1. HfZrN2 in P-6m2: PBE (remark: doubtful: it includes the strain energy of another functional's geometry) E_form -1.83 eV/atom
2. (110) CsCl-type FeAl surface, 8.3 Å thick layer: PBEsol E_vac − E_F 4.63 eV
3. PtPdNi2SiGe3 in Pm: PBEsol average DOS within approximately ±0.4 eV of the Fermi level 0.340 states/eV per atom, energy of mixing ΔE_mix (reference states: PtPdNi2Ge4 and PtPdNi2Si4, both in space group Pm) 7.486 meV atom⁻¹
4. ordered Al0.75In0.25 in I4/mmm, substitutional tin on the aluminum site (SnAl) (site 2 of 2), site fraction 1/24: PBEsol cell parameter a 4.200 Å, c-axis lattice parameter 8.601 Å, doped-site bond distance d_avg, averaged over the 12 nearest neighbours 3.072 Å, volumetric strain based on volume per atom 2.014 %
5. SnHfO3 in R-3: MACE-MPA-0 (machine-learned potential) (remark: doubtful: it includes the strain energy of another functional's geometry) E_form -2.72 eV/atom
6. δ-MoN in P6_3mc, neutral molybdenum vacancy (VMo) (site 2 of 2), supercell of 32 atoms: LDA average DOS within approximately ±0.4 eV of the Fermi level 0.440 states/eV per atom
7. PbSO3 in P21/m, (010) surface, 8.0 Å film: PBEsol VBM depth below vacuum 6.00 eV
8. zinc-blende GaP in F-43m, (110) surface, 7.7 Å film: PBE+D4 calculated band gap 1.27 eV [expt.: bulk GaP (zinc-blende, F-43m): band gap 2.3 eV (indirect)]
9. (110) ordered Sn0.25Si0.25Ge0.5 surface in I-42d, 6.3 Å thick hydrogen-passivated film: r2SCAN electron affinity 3.20 eV
10. In2AlP3 in I-4m2, Ga substituting for In, 1 in 10: PBEsol calculated widest DOS gap near the Fermi level E_F 1.336 eV, calculated occupied-unoccupied gap 1.336 eV
11. Ti4N4SO in Cm: PBEsol+U (remark: doubtful: it includes the strain energy of another functional's geometry) energy of mixing ΔE_mix (reference states: Ti2N2O and Ti2N2S, both in space group Cmc21) 0.398 meV atom⁻¹
12. CdZn3O4 in Amm2: PBEsol E_form -1.30 eV/atom
13. InGaO3 in R3c: MACE-MPA-0 (machine-learned potential) E_form -1.83 eV/atom
14. (010) ordered InAs0.5Sb0.5 surface in Cm, 5.7 Å thick layer: PBEsol surface energy 0.32 J/m2
15. In4Al4P4Sb3As in Cm: SevenNet-l3i5 (machine-learned potential) V/N 27.3 Å³/atom
16. rock-salt NaCl in Fm-3m, (110) surface, 9.9 Å film: r2SCAN+D3(BJ) calculated minimum vertical band gap 5.126 eV [expt.: bulk NaCl (NaCl type, Fm-3m): band gap 8.5 eV]
17. Li3Ga2AlSO5 in P1: PBEsol hole eff. mass (directional harmonic avg.) 1.053 m_0, energy of mixing ΔE_mix (reference states: Li3Ga2AlO6 and Li3Ga2AlS6, both in space group C2/m) 95.55 meV atom⁻¹
18. (100) In3P2As surface in I-4m2, 6.4 Å thick layer: HSE06@PBE calculated minimum vertical band gap 1.568 eV
19. YAlO3 in Imma, neutral yttrium vacancy (VY), supercell of 40 atoms: PBEsol total magnetic moment per cell 3 μB, maximum spin magnetic moment on a single atom 0.446 μB
20. Li2TaNbO6 in Amm2: HSE06@PBE calculated widest DOS gap near the Fermi level E_F 5.353 eV, calculated occupied-unoccupied gap 5.353 eV
21. PAsO4 in Pnma, 2D form, 2-layer: LDA VBM depth below vacuum 9.02 eV
22. (101) KFe2As2 surface in I4/mmm, 7.2 Å thick layer: PBE surface energy 0.81 J/m2
23. (11-20) In2BPSb2 surface in P3m1, 4.2 Å thick layer: PET-OMat-S (machine-learned potential) surface energy 0.29 J/m2
24. rutile NiF2 in P42/mnm, neutral F interstitial, 24-atom cell, Ni-rich: PBE (remark: doubtful) formation energy 3.41 eV
25. LiPdGa2 in Fm-3m, substitutional gold on the palladium site (AuPd), site fraction 1/8: r2SCAN (remark: doubtful: it includes the strain energy of another functional's geometry) energy of substitution 0.81 eV
26. hcp Co in P6_3/mmc, substitutional platinum (PtCo), dopant: Pt, 2.78%: PBEsol cell parameter a 2.469 Å, c-axis lattice parameter 3.979 Å, doped-site bond distance d_avg, averaged over the 12 nearest neighbours 2.505 Å, volumetric strain based on volume per atom 1.627 %
27. (010) InGa2Al2As5 surface in Cm, 8.2 Å thick layer: PBE electron affinity 3.96 eV
28. GaAlP2 in P3m1, (11-20) surface, 5.8 Å film: PBE0@PBE VBM depth below vacuum 6.54 eV
29. MoSeTe in P6_3mc, 2D form, 3-layer: PBE+D3(BJ) (remark: doubtful) VBM depth below vacuum 5.44 eV
30. (11-20) GeSi3C3Sn surface in P3m1, 3.4 Å thick layer: PET-OMAD-S (machine-learned potential) surface energy 0.87 J/m2
31. ordered Mg0.5Zn0.5Cl2 in P2/m, 2D form, 1-layer: PBE+D3(BJ) calculated minimum vertical band gap 4.645 eV
32. Al5P2As3 in Imm2, (100) surface, 7.9 Å film: r2SCAN electron affinity 4.24 eV